Simulation summary

| crystal | space group | system | method | remark | average electron effective mass [m_0] |
|---|---|---|---|---|---|
| Mg2SiGeO6 | R3 | - | PBE | - | 0.37 |
| ZnInGaTe$_{4}$ | #82 | - | WC | doubtful | 0.09 |
| Hf3ZrO8 | P1 | - | PBE | - | 1.94 |
| NaLaZn2Cd2P4 | Pm | - | PBEsol | - | 0.26 |
| InSc$_{3}$O$_{6}$ | #146 | - | LDA | - | 0.60 |
| SnHfO$_{3}$ | #148 | isolated sheet, N = 2 layers | r2SCAN+rVV10 | - | 0.87 |
| ordered PbS$_{0.8}$Se$_{0.2}$ | #12 | - | PBE | doubtful | 0.15 |
| BaSr$_{2}$Sn$_{3}$O$_{9}$ | #164 | - | AM05 | - | 0.17 |
| 1T-HfS$_{2}$ | - | isolated sheet, thickness 1 layer | GLLB-SC | - | 0.45 |
| In$_{3}$GaSe$_{3}$S | #6 | - | LDA | - | 0.08 |
| Au$_{3}$PS$_{3}$ | #161 | - | PBE+D3 | doubtful | 0.38 |
| Na$_{8}$Ti$_{3}$SnO$_{12}$ | #5 | - | r2SCAN+D3(BJ) | - | 1.26 |
| Hf2ZrS6 | C2/m | - | PBEsol | doubtful | 0.56 |
| Sn$_{2}$SiGeS$_{8}$ | #5 | - | r2SCAN+rVV10 | doubtful | 0.47 |
| BaPbTi$_{2}$O$_{6}$ | #107 | - | PBE+U | doubtful | 0.74 |
| Pb$_{4}$SnS$_{2}$Te$_{3}$ | #166 | - | PBEsol | doubtful: the gap is so narrow that the bands may be inverted | 0.11 |